First-principles data

CoNi₈Cu₂ (space group C2/m, monoclinic) by r2SCAN => ρλ along the worst axis 9.52 ×10⁻¹⁶ Ω m², current spin polarisation P 75 %
LaScNi₂Al₄ (space group Amm2, orthorhombic) by r2SCAN => ρλ along the worst axis 25.9 ×10⁻¹⁶ Ω m²
Zr₂Pd₂Ag₂InAl (space group P4̄m2, tetragonal) by r2SCAN => ρλ along the worst axis 21.0 ×10⁻¹⁶ Ω m²
Sr₂PdScO₆ (space group P2₁/c, monoclinic) by r2SCAN => ρλ along the worst axis 39.4 ×10⁻¹⁶ Ω m², current spin polarisation P -100 %
Hf₃Mn (space group Immm, orthorhombic) by r2SCAN => ρλ along the worst axis 18.7 ×10⁻¹⁶ Ω m²
ScZrTe₃ (space group C2/m, monoclinic) by r2SCAN+rVV10 => ρλ along the worst axis 43.2 ×10⁻¹⁶ Ω m²
BaIn4 (space group C2/m) by r2SCAN => ρλ along the worst axis 48.9 ×10⁻¹⁶ Ω m²
BaCa₂Ga₂Al₂ (space group R3̄m, rhombohedral) by r2SCAN => ρλ along the worst axis 39.7 ×10⁻¹⁶ Ω m²
PtIrTe₆ (space group R3̄, rhombohedral) by r2SCAN+rVV10 => ρλ along the worst axis 36.3 ×10⁻¹⁶ Ω m²
HfPd₅Sn (space group P4/mmm, tetragonal) by r2SCAN => ρλ along the worst axis 39.2 ×10⁻¹⁶ Ω m²
LaIrGe₂ (space group Immm, orthorhombic) by r2SCAN => ρλ along the worst axis 46.1 ×10⁻¹⁶ Ω m²
Hf4NiGe (space group I422) by r2SCAN => ρλ along the worst axis 16.1 ×10⁻¹⁶ Ω m²
PdCuZn (space group P2₁/m, monoclinic) by r2SCAN => ρλ along the worst axis 8.75 ×10⁻¹⁶ Ω m²
MgTa3Ru4 (space group Pmmm) by r2SCAN => ρλ along the worst axis 34.9 ×10⁻¹⁶ Ω m², current spin polarisation P 2 %
Hf3Zn2Al4 (space group C2/m) by r2SCAN => ρλ along the worst axis 42.6 ×10⁻¹⁶ Ω m²
YbMn4Al8 (space group I4/mmm) by r2SCAN => ρλ along the worst axis 27.0 ×10⁻¹⁶ Ω m²
YPd₂Al₂ (space group I4/mmm, tetragonal) by r2SCAN => ρλ along the worst axis 17.7 ×10⁻¹⁶ Ω m²
Y3Ni3Al8 (space group C2/m) by r2SCAN => ρλ along the worst axis 34.1 ×10⁻¹⁶ Ω m²
Cr2CoNi (space group Pmmm) by r2SCAN => ρλ along the worst axis 11.7 ×10⁻¹⁶ Ω m²
Zr₂V₃Mo (space group R3̄m, rhombohedral) by r2SCAN => ρλ along the worst axis 11.3 ×10⁻¹⁶ Ω m², current spin polarisation P 5 %
NbTeSe₄ (space group C2/c, monoclinic) by r2SCAN+rVV10 => ρλ along the worst axis 100 ×10⁻¹⁶ Ω m²
Sc₂Hf₃Zr (space group C2/c, monoclinic) by r2SCAN => ρλ along the worst axis 20.1 ×10⁻¹⁶ Ω m²
NiRhAl₂ (space group P4/mmm, tetragonal) by r2SCAN => ρλ along the worst axis 15.8 ×10⁻¹⁶ Ω m²
ZrTi₄Fe₅ (space group P4/mmm, tetragonal) by r2SCAN => ρλ along the worst axis 16.0 ×10⁻¹⁶ Ω m², current spin polarisation P 38 %